First-principles data

Within AM05, CdZn4O5 (space group I-4m2) is found to have a mean atomic volume of 13 Å3/atom.
the molybdenum carbide MoC (space group P6_3/mmc) was studied in DFT-PBEsol, where its mean atomic volume equals 10 Å3/atom.
the ruthenium cobalt silicide RuCo4Si10 (space group I4/mmm) (-2% biaxial strain in the (001) plane) was studied in DFT-PBE, where its mean atomic volume equals 13 Å3/atom.
Within MACE-MPA-0 (machine-learned potential), the tantalum tin sulfide TaSnS4 (space group Cmmm) is found to have a mean atomic volume of 23 Å3/atom.
SrSbO3 (space group Pm-3m) was studied in SevenNet-l3i5 (machine-learned potential), where its mean atomic volume equals 15 Å3/atom.
Within rev-vdW-DF2, BiSb3Se3Te3 (space group R3m) (at 3 GPa) is found to have a mean atomic volume of 28 Å3/atom.
GaAlAsSb (space group R3m) (+2.4% biaxial strain in the (0001) plane) was studied in PBE+D4, where its mean atomic volume equals 27 Å3/atom.
the niobium rhenium boride NbReB (space group Fmmm) (+3% uniaxial strain along [001]) was studied in SevenNet-l3i5 (machine-learned potential), where its mean atomic volume equals 13 Å3/atom.